With HSE06 on r2SCAN geometries, we obtain for an In atom (neighbours O at 2.12, 2.17, 2.20, 2.23 and 2.48 Å; H at 1.83 Å; nearest metal In at 3.23 Å; 1.83 Å from the defect) at interstitial H (charge -1; as H on metal; nearest metals In at 1.8 Å, In at 2.0 Å, In at 3.0 Å, In at 3.4 Å and Ga at 3.5 Å) in amorphous oxide of In and Ga in the atomic ratio 2:1 (remark: such values missed their lab check, which had only other elements; a learned potential made the glass; usually not the lowest form at this charge; includes a lasting rearrangement of the glass) a ¹¹⁵In quadrupolar coupling constant C_Q of 226 MHz and an electric field gradient asymmetry parameter of 0.82.
Calculations on an In atom (bonded to 6 O; 3.70 Å from the defect) at interstitial H (charge +1; as a hydroxyl; nearest metals Ga at 2.4 Å, Ga at 2.7 Å, Ga at 2.7 Å, Ga at 3.4 Å and In at 3.5 Å) in In-Ga-Zn oxide (amorphous, 2:3:1 metal atomic ratio) with LAK on r2SCAN geometries (remark: such values missed their lab check, which had only other elements; a learned potential made the glass) yield a ¹¹⁵In quadrupolar coupling constant C_Q of 168 MHz.